Formula, Space group, Case, Theory, Smallest-magnitude principal value of the ¹⁷O hyperfine tensor [MHz], ¹⁷O HFC principal value Aii (second largest in magnitude) [MHz], ¹⁷O HFC principal value Aii (greatest in magnitude) [MHz], Core contribution to the ¹⁷O Fermi contact term [MHz]
α-quartz silicon(IV) oxide, P3_221, "N_O–Sn_Si, charge 0, spin 1/2, about C1 symmetry, nucleus: O with 2 Si at 1.60 Å, 2.64 Å from the atom with the most spin", hybrid DFT (HSE06), -1.96, -2.47, -6.62, 0.84